DFT results

compound & system & functional & remark & result \\
\hline
Si(100)-2×1 with both atoms of every dimer capped by a single H & reaction Si-H* + Ti(NMe2)4 → Si-Ti(NMe2)3* + HNMe2 (ligand exchange on a hydrogen-ended surface), 1.18 nm² cell & r2SCAN+rVV10 & not checked against measurements; a lower path may exist & surface reaction barrier from the adsorbed reactant, E_act 0.59 eV; saddle-point energy relative to the separated reactants -0.04 eV; barrier for the back reaction of the adsorbed products 0.29 eV; overall energy barrier including desorption (largest rise from any state to a later one) 0.59 eV \\
amorphous SiO₂ with 4.1 OH/nm² & reaction O-H* + Mo(MeCp)(CO)2(NO) → O-Mo(CO)2(NO)* + MeCpH (Mo(MeCp)(CO)2(NO) = dicarbonyl(methylcyclopentadienyl)(nitrosyl)molybdenum), 1.45 nm² cell & rev-vdW-DF2//r2SCAN+rVV10 & r2SCAN+rVV10 missed its lab check on barriers; one patch of a glass that a learned potential made; the slab has a lower form & E_TS − E_IS, with the adsorbed state as initial state (IS) 1.82 eV; E_TS − E(separated reactants) 0.78 eV \\
a-Si₃N₄ with 4.3 NH₂/nm² and 4.3 NH/nm² & reaction N-H* + RuCpEt(CO)2 → N-RuEt(CO)2* + CpH (RuCpEt(CO)2 = dicarbonyl(cyclopentadienyl)(ethyl)ruthenium), 1.16 nm² cell & rev-vdW-DF2//r2SCAN+rVV10 & r2SCAN+rVV10 missed its lab check on barriers; a higher saddle may lie on the way; its edge-sharing tetrahedra may be unusually reactive; one patch of a glass that a learned potential made; the slab has a lower form & E_TS − E_IS, with the adsorbed state as initial state (IS) 1.59 eV; E_TS − E(separated reactants) 0.88 eV \\